DFT (PBEsol) run on YbSc₄O₆ [Cmcm] finished: bulk modulus = 169 GPa
r2SCAN+rVV10 run on MgB₂N₂ [R3̄m] finished: calculated band gap = 2.33 eV
r2SCAN+D4 run on Te₃SO₁₂ [P1̄] finished: density = 5.13 g/cm³, energy above competing phases = 28 meV/atom
G₀W₀@r2SCAN run on La2AlO3N [I4mm] finished: calculated band gap by G0W0 = 2.46 eV
r2SCAN meta-GGA run on LaCuOI₂ [P2₁/m] finished: energy of formation = -1.92 eV/atom
r2SCAN+U+rVV10 run on NaCuO₂ [C2/m] finished: energy of formation = -1.14 eV/atom
r2SCAN meta-GGA run on YB₄ [P4/mbm], (221) surface plane finished: surface energy = 1.98 J/m2
r2SCAN+rVV10 run on Cs₂ZnTe₂ [P4̄m2] finished: volume = 38.1 Å³/atom
r2SCAN meta-GGA run on Y5Sn3 [P63/mcm] (remark: the magnetic order is undecided) finished: largest atomic moment = 0.04 μB, magnetisation = 0.02 T, size of the spin polarisation at Fermi level = 1 %, lead of parallel spins over the best other order = 0.0 meV per magnetic atom
r2SCAN+D4 run on ZnSiO₂(OH)₂ [C2], (101) surface plane finished: ionization energy = 7.76 eV
r2SCAN meta-GGA run on PtZn₃ [Cm], (010) surface plane finished: surface energy = 1.25 J/m2
r2SCAN meta-GGA run on Co4PdGa2Al3 [P4/mmm] finished: bulk modulus = 174 GPa